Computed values

We ran DD-r2SCAN on As on B's site in cubic BAs in F-43m (in its lowest form at each charge) (remark: not checked against measurements) and found that its relaxation volume of the defect with charge +1, electron chemical potential at the VBM is 17.9 Å³, its relaxation volume ΔV_rel of the +1 charge state, Fermi energy at the conduction band edge is 16.8 Å³, its dE_f/dε_∥ ((001) biaxial strain, tension positive, charge state +1, EF = E_VBM) is -249 meV/% and its strain derivative of the defect formation energy under uniaxial tension along [110], charge state +1, Fermi level at the VBM is -122 meV/%.
When the etch step (*N)2SiF2 + H2O(g) → (*N)SiF2(OH) + *NH (H2O breaking the Si-N back bond; once the site has reacted with 1 HF) on a-Si₃N₄ surface at coverages of 4.3 nm⁻² for NH₂ and 4.3 nm⁻² for NH (at the Si atom initially bonded to two F (1.59, 1.60 Å) and two N (1.72, 1.73 Å), 1.72 Å bond cleaved, 1.16 nm² surface cell) is calculated with HSE06-D3(BJ)//r2SCAN+rVV10 (remark: r2SCAN+rVV10 missed its lab check on barriers; its edge-sharing tetrahedra may be unusually reactive; one patch of a glass that a learned potential made; one site of one small amorphous model; the surface is metastable, as it has a lower form), the forward barrier from the adsorbed state is 1.77 eV, the ΔE‡ measured from the separated reactants is 1.13 eV and the reverse activation energy is 1.53 eV.